DFT results

Task: estimate the r2SCAN meta-GGA result for W8Mo2Fe in C2/m.
Answer: Bader volume averaged over W sites 16.2 Å3, Bader volume averaged over Mo sites 14.8 Å3 and Bader volume averaged over Fe sites 12.0 Å3

Task: estimate the HSE06 hybrid DFT result for YCuPb in P63mc.
Answer: computed band gap with SOC 0.00 eV